Q: What does r2SCAN give for AgCd(CO3)F (P-6c2)?
A: The density is 5.36 g/cm³, the energy above competing phases is 76 meV/atom and the cohesive energy is 4.36 eV/atom.

Task: estimate the r2SCAN result for U2PN2 (P-3m1).
Answer: volume that the moments add 3.34 % and magnetic deformation 0.66 %